Simulation summary

Q: What does hybrid DFT (HSE06) give for the (001) surface of WSi2O6 (C2/c) (4.8 Å thin film)?
A: The mean nearest-neighbor separation is 1.688 Å, the z_max − z_min of the slab's atomic positions is 4.213 Å and the min. internuclear distance is 1.593 Å.

Q: What does DFT (r2SCAN) give for the (11-20) surface of Au2Cu3InSn6 (R-3) (7.5 Å film)?
A: The electron work function is 4.42 eV.

Task: estimate the DFT (r2SCAN) result for substitutional Zn on the Al site (Zn(Al)) (next to 6 Al, 2 Fe and 4 La) in LaFeAl4 (Pmma) (1 out of 16).
Answer: a 7.680 Å, length of lattice vector b 4.056 Å, c-axis lattice parameter 7.030 Å, mean distance between the dopant and its 12 nearest neighbours 2.987 Å and change in average atomic volume -0.158 %

Task: estimate the vdW-DF-C09 result for the (001) surface of Ti2Rh (I4/mmm) (19.4 Å thin film).
Answer: electronic density of states near the Fermi level (within about 0.2 eV) 1.067 states/eV per atom